Calculated properties

Compound, Space group, Case, Method, Remark, Result
SiC, P63mc, "P on Si's site at the double Shockley stacking fault (6,2) on (0001), 4H polytype, Zhdanov numbers counted towards the Si face, charge +1", r²SCAN (VASP), not checked against measurements; uncertain by about 0.01 eV from the potential step across the fault, energy change on moving the guest from a bulk cubic site on its lower-energy side of the polar fault to the site nearest the fault plane (negative if bound) 0.100 eV; energy change on moving the guest from a bulk cubic site on its lower-energy side of the polar fault to the lowest-energy site near the fault (negative if bound) 0.037 eV
alpha-Al2O3, R-3c, "Cl on O's site next to interstitial H, charge +2", r²SCAN, such values missed their lab check, "initial-state O 1s core-level shift (CLS, binding-energy scale) from pristine bulk for one atom in the shell 3.3 Å from the defect center, higher in value of the shell's 2 site classes 1.41 eV; initial-state ΔBE(O 1s) vs. defect-free crystal (single atom at r = 3.4 Å from defect center) 1.35 eV"
coincidence interface of Si-terminated CoSi2(111) with N-terminated wurtzite AlN(000-1), -, "periodic interface cell with 9:13 surface cells, 13.9° between the lattices, AlN strain 0.7% × 0.7%", RPBE, not checked against measurements; an idealized interface, "work of separation on the CoSi₂ side of the interface, with the CoSi₂ interfacial layer left behind 2.19 J m-2"
an α-In2Se3-type monolayer of In2Se3, -, "at -2% biaxial strain, in a form with sixfold metals and the middle anion centred (AbCaB), on the polar form's lattice", GGA-PBEsol, not checked against measurements, energy difference ΔE with respect to the polar phase -3.04 meV per 5-atom cell
"t-ZrO₂ (100) slab in vacuum (P42/nmc, 10 cation layers)", -, "hkl relative to a 3.6 Å × 3.6 Å × 5.2 Å cell, unpassivated", r²SCAN+rVV10, not checked against measurements; it may have no barrier to the lower form; only metastable, mean d(M–O_2c) at the surface 2.06 Å; average Bader charge of 2-fold coordinated surface O -1.26 e; mean d(M–O_3c) at the surface 2.17 Å; average Bader charge of 3-fold coordinated surface O -1.31 e
amorphous InGaZnO4 (cooled at 270 K/ps), -, "Ga atom (bonded to 4 O; to 5 O without the defect; 3.12 Å from the defect) at an O vacancy (charge +2; the missing O was bonded to 1 In, 1 Ga and 1 Zn; nearest metals Zn at 2.1 Å, In at 2.5 Å, Ga at 3.0 Å, Ga at 3.1 Å and Ga at 3.5 Å)", HSE06 on r²SCAN geometries, "such values missed their lab check; a learned potential made the glass; the sign means little, as η is near 1", ⁷¹Ga quadrupolar coupling constant C_Q -20.4 MHz
amorphous SiO₂ with 4.1 OH/nm², -, "WCl5 adsorbed on a full inhibitor layer of acetic acid (bound by AcOH + OH* → C2H3O2* + H2O; 3.4 per nm²), in-plane cell area 1.45 nm²", r²SCAN+rVV10, not checked against measurements; one patch of a glass that a learned potential made; the slab has a lower form, E_ads of the molecule (negative = bound) -1.30 eV
"β-Si₃N₄(0001) (NH₂: 6.0 nm⁻², NH: 6.0 nm⁻²)", -, "band of the Si-N stretch of NH2 bonded to Si (mixed with the motion of the slab's own bonds; one mode per cell) at the reacting site before the step N-H* + SiH3(NiPr2) → N-SiH3* + HNiPr2, 1.5 nm² per periodic cell", GGA-PBEsol, such values missed their lab check in r2SCAN+rVV10, harmonic vibrational wavenumber ν̃ 824 1/cm
isolated Nb⁰–Pd⁰ atom pair, -, "lowest potential curve found, separated-atom asymptote set to zero", scalar-relativistic r²SCAN, not checked against measurements, pair potential V(r) at r = 2.2 Å -2.630 eV
"m-HfO₂ (1̄11) slab in vacuum (P21/c, 6 cation layers)", -, "bare slab, 2 Al_Hf + 1 V_O per 44 Å² cell, Al in the topmost cation layer", one-shot HSE06 on r²SCAN+rVV10 orbitals and geometries, the same calculation in r2SCAN+rVV10 missed its lab check, Al segregation energy with respect to the middle of the slab (negative values favor segregation) -0.643 eV per Al
6-atom platinum nucleus on the surface of monolayer WSe₂, -, lowest-energy flat-lying configuration, r²SCAN+rVV10, -, minimum intra-cluster Pt-Pt bond length 2.49 Å; shortest distance to a surface Se atom 2.39 Å; Bader charge transfer from the cluster to the support (positive when the cluster loses electrons) -0.38 e; net Hirshfeld spin moment of the cluster 0.2 Bohr magnetons; adhesion energy relative to the free cluster frozen in its supported geometry (positive = bound) 3.52 eV
zinc oxide (ZnO), -, "O self-interstitial (Oᵢ), charge +1, spin 1/2, about C1 symmetry, nucleus: Zn with 4 O at 1.97 to 1.98 Å, 2.92 Å from the atom with the most spin", r²SCAN on HSE06 geometries, the isotropic part lacks core polarization, ⁶⁷Zn isotropic hyperfine interaction A_iso -1.49 MHz; ⁶⁷Zn dipolar hyperfine coupling T (A∥ = a_iso + 2T) 0.29 MHz
bare W(110), -, "reaction Mo(MeCp)(CO)2(NO) → O* + C8H7MoNO2* (Mo(MeCp)(CO)2(NO) = dicarbonyl(methylcyclopentadienyl)(nitrosyl)molybdenum) at a full inhibitor layer of butanethiol (bound by BuSH → C4H9* + S* + ½ H2; 2.7 per nm²), 1.48 nm² cell", optB88-vdW//r²SCAN+rVV10, "not checked against measurements; the inhibitors move aside, over an unknown barrier", "ΔE, separated reactants → adsorbed products -4.68 eV"
O dangling bond (backed by two Hf) with Cl in place of the O near the interface of amorphous HfO2 on monolayer WSe2, -, 1.1 Å from interface 1 on the amorphous HfO₂ side, HSE06+D3(BJ), one site in one model, "spin-only total magnetic moment of the supercell, charge state 0 0.00 Bohr magnetons; d_min of the Cl atom (bond to Hf, q = 0) 2.473 Å; atomic charge of Cl in the intrinsic atomic orbital basis, charge state 0 -0.31 e"
NH₂O⁻-induced Si–O bond scission in Si(OSiH₃)₂(CH₃)–OSiH₃ (low-k OSG cluster model) in aqueous solution, -, "3 additional explicit H₂O, etchant at 1 mol L⁻¹, associative reaction path", ωB97M-V/C-PCM//B3LYP-D4, this method missed its lab check; the change with temperature is unreliable, log10 of the reaction rate per bond in 1/s from the Eyring equation at 80 °C with 1 M etchant 4.5
a shorted capacitor of tetragonal (P4mm) KNbO3 (001) between Ru-ended RuAl(001) electrodes, -, "17 cation planes thick, ending in NbO2, CsCl-type RuAl strained to fit the film, abrupt single-domain model", LDA on r²SCAN+rVV10 geometries, "the same calculation in HSE06 missed its lab check; the electrode is strained by up to 5.8%; sensitive to the k-mesh; carriers spilled into the film in r2SCAN+rVV10, so barriers and fields reflect a pinned band edge, not the interface", electron SBH at the interface on the tail side of the polarization vector 0.30 eV; E_C − E_F at the interface that the polarisation points towards -0.42 eV; Φ_p (P pointing away from the interface) 1.21 eV; hole barrier height for polarization directed toward the interface 1.93 eV